Calculated properties

| Crystal | Symmetry | System | Theory | Remark | DOS within ~0.4 eV of EF [states/eV per atom] |
|---|---|---|---|---|---|
| Pd3In2PCl | R3m | S-on-P substitution, 1/4 substitution | GGA-PBEsol | - | 0.404 |
| rock-salt HfN | Fm-3m | O substituting for N, 1 in 16 | GGA-PBEsol | - | 0.300 |
| tantalum monocarbide | P3m1 | neutral C-site vacancy (site 1 of 5), supercell size: 30 atoms | LAK | - | 0.390 |
| TaWMoP3 | Cm | C-on-P substitution (next to 1 Mo, 3 Ta and 2 W), doped with 5.56% carbon | GGA-PBE | - | 0.431 |
| Ga4N3P | P3m1 | Sn-on-P substitution, 1/4 substitution | GGA-PBEsol | - | 0.129 |
| Ga3NPAs | P3m1 | Se-on-P substitution, 1/4 substitution | PBE+D3(BJ) | - | 0.083 |
| CoAuAl3 | P3m1 | neutral Al-site vacancy (11-fold site), supercell size: 30 atoms | GGA-PBE | - | 0.376 |
| HfTi4VN6 | P3m1 | - | DFT-LDA | - | 0.461 |
| cobalt distannide | I4/mcm | neutral Sn interstitial, supercell size: 24 atoms | RPBE | - | 0.517 |
| Ta3Nb2C5 | R-3m | neutral Ta vacancy (site 2 of 2), 40-atom cell | r²SCAN | - | 0.298 |
| CoNiSi4 | R-3m | - | r²SCAN | - | 0.188 |
| ThRu2 | I41/amd | Ba-on-Th substitution, 12.5% Ba doping, +1% biaxial strain in the (001) plane | GGA-PBEsol | doubtful: the average over energy may be far from the value at the Fermi level itself, and can even change the other way | 1.143 |
| TaWS4 | P1 | - | r²SCAN+rVV10 | - | 0.374 |
| TaNbW2S8 | Pmm2 | Bi-on-S substitution (next to 1 Ta and 2 W), doped with 12.5% bismuth | DFT-LDA | - | 0.399 |
| HfZrTiN3 | P3m1 | neutral Ti vacancy, 24-atom cell | GGA-PBE | - | 0.294 |
| Hf5ZrN6 | P2/m | neutral Hf-site vacancy (site 3 of 3), supercell size: 24 atoms | vdW-DF2 | - | 0.254 |